DFT results

According to PBEsol, PtCeSi in No. 109 (remark: doubtful: the average over energy may be far from the value at the Fermi level itself, and can even change the other way) has a D(E) averaged from about 0.4 eV below to about 0.4 eV above EF of 2.664 states/eV per atom.
According to HSE06, Ag3Ni4Ru in No. 1 has a D(E) averaged from about 0.4 eV below to about 0.4 eV above EF of 0.309 states/eV per atom, a spin polarisation near the Fermi level of -21.65 % and a max. atomic spin moment ms of 1.889 μ_B.
According to r2SCAN+SOC, Sn6GaBa2 in No. 225 has a D(E) averaged from about 0.4 eV below to about 0.4 eV above EF of 0.456 states/eV per atom.
According to r2SCAN+rVV10, InSe in No. 59 has a D(E) averaged from about 0.4 eV below to about 0.4 eV above EF of 0.138 states/eV per atom.
According to HSE06, neutral antisite copper on the silver sublattice in Cu4AgCa in No. 216 (supercell of 24 atoms) has a D(E) averaged from about 0.4 eV below to about 0.4 eV above EF of 0.323 states/eV per atom.
At the PBEsol level, P substituting for Se in a sheet of Nb2WS4Se2 (1 in 8) shows a D(E) averaged from about 0.4 eV below to about 0.4 eV above EF of 0.581 states/eV per atom.
At the r2SCAN level, iron substituting for gold in AuNi4S8 in No. 216 (1 of 4 replaced) shows a D(E) averaged from about 0.4 eV below to about 0.4 eV above EF of 0.491 states/eV per atom.
According to r2SCAN, lithium substituting for copper in SnAuCu in No. 139 (1 of 10 replaced) has a D(E) averaged from about 0.4 eV below to about 0.4 eV above EF of 0.289 states/eV per atom.
According to LDA, lacunar spinel GaMo4S8 in No. 216 has a D(E) averaged from about 0.4 eV below to about 0.4 eV above EF of 0.528 states/eV per atom and a max. atomic spin moment ms of 0.000 μ_B.
According to r2SCAN, RuSrP in No. 129 has a D(E) averaged from about 0.4 eV below to about 0.4 eV above EF of 0.492 states/eV per atom.
At the PBEsol level, a neutral tantalum vacancy (site 2 of 3) in VTa3Hf2C6 in No. 156 (supercell of 48 atoms) shows a D(E) averaged from about 0.4 eV below to about 0.4 eV above EF of 0.287 states/eV per atom.
According to MS1, In2ZnPt9 in No. 123 has a D(E) averaged from about 0.4 eV below to about 0.4 eV above EF of 0.657 states/eV per atom.
At the LDA level, ZrTi3Te8 in R-3m shows a D(E) averaged from about 0.4 eV below to about 0.4 eV above EF of 0.542 states/eV per atom.
At the PBEsol level, a neutral antimony vacancy in TiSbTe in No. 12 (supercell of 30 atoms) shows a D(E) averaged from about 0.4 eV below to about 0.4 eV above EF of 0.433 states/eV per atom.
According to r2SCAN, a neutral silver vacancy in AlAgAu2Te4 in No. 121 (supercell of 32 atoms) has a D(E) averaged from about 0.4 eV below to about 0.4 eV above EF of 0.577 states/eV per atom.
At the r2SCAN level, CoZr3Ge2 in No. 62 shows a D(E) averaged from about 0.4 eV below to about 0.4 eV above EF of 0.643 states/eV per atom.
At the revTPSS level, 2H-NbSe2 in No. 194 shows a D(E) averaged from about 0.4 eV below to about 0.4 eV above EF of 0.726 states/eV per atom.
According to AM05, In4Cu4AgPd3 in No. 156 has a D(E) averaged from about 0.4 eV below to about 0.4 eV above EF of 0.332 states/eV per atom.
According to rSCAN, antimony substituting for sulfur in SnTaS2Se2 in No. 164 (1 of 8 replaced) has a D(E) averaged from about 0.4 eV below to about 0.4 eV above EF of 0.356 states/eV per atom.
At the PBEsol level, neutral antisite germanium on the aluminum sublattice (next to 1 Al and 2 Ge) in SnAl2Sr3Ge in No. 44 (supercell of 35 atoms) shows a D(E) averaged from about 0.4 eV below to about 0.4 eV above EF of 0.377 states/eV per atom.
According to LDA, Al3In3P5Sb in No. 156 has a D(E) averaged from about 0.4 eV below to about 0.4 eV above EF of 0.092 states/eV per atom.
At the BEEF-vdW level, neutral antisite ruthenium on the gallium sublattice (5-fold site) in Ga2NiRuLa in No. 129 (supercell of 30 atoms) shows a D(E) averaged from about 0.4 eV below to about 0.4 eV above EF of 0.750 states/eV per atom.
According to PBEsol, niobium substituting for zirconium in hexagonal ZrP in No. 194 (1 of 16 replaced) has a D(E) averaged from about 0.4 eV below to about 0.4 eV above EF of 0.303 states/eV per atom.
At the HSE06 level, a neutral hafnium vacancy (15-fold site) in InHf3N in No. 63 (supercell of 30 atoms) shows a D(E) averaged from about 0.4 eV below to about 0.4 eV above EF of 0.411 states/eV per atom.
According to HSE03, a neutral silicon vacancy (next to 1 Ge, 2 Si and 1 Sn) in ordered Si0.5Ge0.125Sn0.375 in No. 35 (supercell of 32 atoms) has a D(E) averaged from about 0.4 eV below to about 0.4 eV above EF of 0.178 states/eV per atom.
At the AM05 level, Pt substituting for Pd in Ca4PdAg in P4/mcc (1 in 4) shows a D(E) averaged from about 0.4 eV below to about 0.4 eV above EF of 0.667 states/eV per atom.
According to PBEsol, a neutral Ti-on-Ta antisite in Ti2TaMo3 in P3m1 (36-atom cell) has a D(E) averaged from about 0.4 eV below to about 0.4 eV above EF of 1.063 states/eV per atom.
According to PBEsol, Sc2PtPd in P4/mmm has a D(E) averaged from about 0.4 eV below to about 0.4 eV above EF of 0.669 states/eV per atom.
According to PBEsol, Al15Fe9O32 in No. 12 (remark: not the ground state) has a D(E) averaged from about 0.4 eV below to about 0.4 eV above EF of 0.434 states/eV per atom, a spin polarisation near the Fermi level of -96.92 % and a max. atomic spin moment ms of 3.547 μ_B.
According to optPBE-vdW, Ba substituting for La (site 1 of 2) in La3Ag3Zn8 in C2/m (1 in 6) has a D(E) averaged from about 0.4 eV below to about 0.4 eV above EF of 0.536 states/eV per atom.
At the PBEsol level, Mo5WTa6 in No. 71 shows a D(E) averaged from about 0.4 eV below to about 0.4 eV above EF of 0.724 states/eV per atom.
According to vdW-DF3-opt1, PdNiSe2 in No. 58 has a D(E) averaged from about 0.4 eV below to about 0.4 eV above EF of 0.643 states/eV per atom.